We ran LAK on r²SCAN geometries on an O atom (bonded to 2 In and 1 Ga; 3.86 Å from the defect) at an O vacancy holding two H (charge +2; as one H on metal and a hydroxyl; the missing O was bonded to 2 Ga and 1 Zn; nearest metals Ga at 1.8 Å, Ga at 1.9 Å, Zn at 2.5 Å, Zn at 3.9 Å and Ga at 3.9 Å) in amorphous-phase InGaZnO4 (remark: such values missed their lab check; a learned potential made the glass) and found that its ¹⁷O quadrupole coupling C_Q (eQV_zz/h) is 4.99 MHz. When an O atom (bonded to 2 In and 2 Ga; to 1 In and 2 Ga without the defect; 2.56 Å from the defect) at an O vacancy holding one H (charge +1; as H on metal; the missing O was bonded to 2 In and 1 Ga; nearest metals In at 2.0 Å, In at 2.1 Å, Ga at 2.8 Å, In at 3.1 Å and Ga at 3.2 Å) in a-InGaO (In:Ga = 2:1) is calculated with HSE06 on r²SCAN geometries (remark: such values missed their lab check; a learned potential made the glass; includes a lasting rearrangement of the glass), the ¹⁷O quadrupole coupling C_Q (eQV_zz/h) is 4.83 MHz. We ran LAK on r²SCAN geometries on an O atom (bonded to 2 In and 2 Ga; 3.62 Å from the defect) at interstitial H (charge +1; as a hydroxyl; nearest metals Ga at 2.3 Å, In at 2.5 Å, Ga at 2.7 Å, Ga at 2.8 Å and In at 3.1 Å) in a-InGaO (In:Ga = 1:2) (remark: such values missed their lab check; a learned potential made the glass) and found that its ¹⁷O quadrupole coupling C_Q (eQV_zz/h) is 2.58 MHz. We ran r²SCAN on an O atom (bonded to 1 Ga and 3 Zn; 3.90 Å from the defect) at an O vacancy holding one H (charge +1; as H on metal; the missing O was bonded to 4 Zn; nearest metals Zn at 2.0 Å, Zn at 2.0 Å, Zn at 2.0 Å, Zn at 3.0 Å and Zn at 3.4 Å) in amorphous 1:1:4 indium-gallium-zinc oxide (remark: such values missed their lab check; a learned potential made the glass) and found that its ¹⁷O quadrupole coupling C_Q (eQV_zz/h) is -2.64 MHz and its electric field gradient asymmetry parameter is 0.74. When an O atom (bonded to 2 In and 1 Zn; 3.82 Å from the defect) at an O vacancy holding one H (charge +1; as H on metal; the missing O was bonded to 2 In, 1 Ga and 1 Zn; nearest metals In at 2.1 Å, Zn at 2.2 Å, In at 2.2 Å, Ga at 2.5 Å and Zn at 3.0 Å) in amorphous In-Ga-Zn oxide (In:Ga:Zn = 2:1:1) is calculated with r²SCAN (remark: such values missed their lab check; a learned potential made the glass), the ¹⁷O quadrupole coupling C_Q (eQV_zz/h) is 5.03 MHz and the electric field gradient asymmetry parameter is 0.55. When an O atom (bonded to 3 In; 3.35 Å from the defect) at an O vacancy (charge 0; the missing O was bonded to 3 In and 1 Zn; nearest metals In at 1.7 Å, In at 2.1 Å, Zn at 2.3 Å, In at 2.4 Å and Zn at 3.3 Å) in amorphous 4:1:1 indium-gallium-zinc oxide is calculated with HSE06 on r²SCAN geometries (remark: such values missed their lab check; a learned potential made the glass; it may ionize in a larger cell), the ¹⁷O quadrupole coupling C_Q (eQV_zz/h) is 6.21 MHz. When an O atom (bonded to 1 In, 1 Ga and 2 Zn; 3.22 Å from the defect) at an O vacancy holding two H (charge +2; as one H on metal and a hydroxyl; the missing O was bonded to 2 In and 2 Zn; nearest metals Zn at 1.8 Å, In at 2.1 Å, In at 2.4 Å, Zn at 3.0 Å and Ga at 3.4 Å) in amorphous 1:1:2 indium-gallium-zinc oxide is calculated with HSE06 on r²SCAN geometries (remark: such values missed their lab check; a learned potential made the glass), the ¹⁷O quadrupole coupling C_Q (eQV_zz/h) is 3.13 MHz. When an O atom (bonded to 2 In and 1 Ga; 3.07 Å from the defect) at an O vacancy holding two H (charge +2; as one H on metal and a hydroxyl; the missing O was bonded to 2 In and 2 Zn; nearest metals In at 2.0 Å, Zn at 2.2 Å, In at 2.4 Å, Zn at 2.7 Å and Zn at 3.1 Å) in amorphous 3:1:1 indium-gallium-zinc oxide is calculated with HSE06 on r²SCAN geometries (remark: such values missed their lab check; a learned potential made the glass), the ¹⁷O quadrupole coupling C_Q (eQV_zz/h) is 4.11 MHz. We ran r²SCAN on an O atom (bonded to 1 In, 1 Ga and 2 Zn; 2.93 Å from the defect) at an O vacancy holding two H (charge 0; as two H on metals; the missing O was bonded to 1 In, 1 Ga and 2 Zn; nearest metals Ga at 1.9 Å, Zn at 2.1 Å, Zn at 2.1 Å, In at 2.4 Å and Zn at 3.3 Å) in amorphous In-Ga-Zn oxide (In:Ga:Zn = 2:1:3) (remark: such values missed their lab check; a learned potential made the glass) and found that its ¹⁷O quadrupole coupling C_Q (eQV_zz/h) is 2.01 MHz and its electric field gradient asymmetry parameter is 0.47. We ran r²SCAN on an O atom (bonded to 2 In, 1 Ga and 1 Zn; 3.88 Å from the defect) at interstitial H (charge +1; as a hydroxyl; nearest metals In at 2.4 Å, In at 2.6 Å, In at 2.8 Å, In at 2.9 Å and In at 3.4 Å) in amorphous In-Ga-Zn oxide (In:Ga:Zn = 3:1:2) (remark: such values missed their lab check; a learned potential made the glass) and found that its ¹⁷O quadrupole coupling C_Q (eQV_zz/h) is 2.62 MHz and its electric field gradient asymmetry parameter is 0.15. When an O atom (bonded to 3 Ga; 2.75 Å from the defect) at an O vacancy holding two H (charge 0; as two H on metals; the missing O was bonded to 3 Ga; nearest metals Ga at 1.8 Å, Ga at 1.8 Å, Ga at 2.5 Å, Ga at 3.1 Å and Ga at 3.5 Å) in amorphous-phase Ga2O3 is calculated with r²SCAN (remark: such values missed their lab check; a learned potential made the glass), the ¹⁷O quadrupole coupling C_Q (eQV_zz/h) is 6.37 MHz and the electric field gradient asymmetry parameter is 0.55. When an O atom (bonded to 3 Ga; 3.24 Å from the defect) at an O vacancy (charge +2; the missing O was bonded to 3 Ga; nearest metals Ga at 2.0 Å, Ga at 2.1 Å, Ga at 2.5 Å, In at 3.0 Å and Ga at 3.3 Å) in a-InGaO (In:Ga = 1:5) is calculated with LAK on r²SCAN geometries (remark: such values missed their lab check; a learned potential made the glass), the ¹⁷O quadrupole coupling C_Q (eQV_zz/h) is 5.85 MHz. We ran LAK on r²SCAN geometries on an O atom (bonded to 1 In and 3 Zn; 3.65 Å from the defect) at interstitial H (charge -1; as a hydroxyl; nearest metals In at 2.3 Å, Zn at 2.4 Å, Zn at 2.5 Å, Zn at 2.5 Å and Zn at 2.6 Å) in a-InZnO (In:Zn = 1:5) (remark: such values missed their lab check; a learned potential made the glass; metals trap two of the electrons, and in HSE06 such forms are almost never as stable as charge +1) and found that its ¹⁷O quadrupole coupling C_Q (eQV_zz/h) is -2.31 MHz. We ran LAK on r²SCAN geometries on an O atom (bonded to 2 In and 1 Ga; 2.93 Å from the defect) at interstitial H (charge -1; as a hydroxyl; nearest metals Ga at 2.3 Å, In at 2.5 Å, In at 2.7 Å, In at 2.7 Å and In at 2.9 Å) in a-InGaO (In:Ga = 1:1) (remark: such values missed their lab check; a learned potential made the glass; metals trap two of the electrons, and in HSE06 such forms are almost never as stable as charge +1) and found that its ¹⁷O quadrupole coupling C_Q (eQV_zz/h) is 5.32 MHz. When an O atom (bonded to 4 In; to 3 In without the defect; 3.77 Å from the defect) at interstitial H (charge -1; as a hydroxyl; nearest metals In at 2.5 Å, In at 2.6 Å, In at 2.6 Å, In at 2.7 Å and In at 3.0 Å) in a-InZnO (In:Zn = 5:1) is calculated with HSE06 on r²SCAN geometries (remark: such values missed their lab check; a learned potential made the glass; it may ionize in a larger cell; metals trap two of the electrons, and in HSE06 such forms are almost never as stable as charge +1; includes a lasting rearrangement of the glass), the ¹⁷O quadrupole coupling C_Q (eQV_zz/h) is 1.48 MHz. When an O atom (bonded to 2 In and 1 Ga; 3.00 Å from the defect) at an O vacancy (charge 0; the missing O was bonded to 1 In and 2 Ga; nearest metals Ga at 1.5 Å, In at 1.7 Å, Ga at 2.9 Å, In at 3.0 Å and Zn at 3.2 Å) in amorphous 4:2:3 indium-gallium-zinc oxide is calculated with r²SCAN (remark: such values missed their lab check; a learned potential made the glass), the ¹⁷O quadrupole coupling C_Q (eQV_zz/h) is 5.25 MHz and the electric field gradient asymmetry parameter is 0.20.